Calculated properties

crystal; space group; system; theory; remark; work function Φ [eV]; measured
YNi; -; (001) film, about 11 Å thick, with Cr for the outermost Ni; PW91; -; 2.6; -
TiCrI6; R3; 2D sheet, N = 3 layers; PBE+D3(BJ); -; 4.7; -
MoSn2S6; C2/m; 2D sheet, number of layers: 1; r2SCAN+rVV10; doubtful: the cells may differ in a second way, such as a distortion that only some of them made, so their differences needn't come from the stated change; 6.1; -
CoCu (11-20) surface; R-3m; 4.9 Å thick film; AM05; -; 4.2; -
BeFeCoSi (110) surface; F-43m; 9.4 Å thick film; GGA-PBE; doubtful; 4.6; -
ordered ZrSSe0.5Te0.5; Pm; 2D sheet, N = 2 layers; DFT-LDA; -; 5.2; -
δ-tungsten mononitride (11-20) surface; -; 5.7 Å thick film; GGA-PBEsol; -; 4.5; WN (phase not stated): work function = 5 eV
ThSb; -; (001) film, about 13 Å thick, with Sn for the outermost Sb; rev-vdW-DF2; -; 4.1; -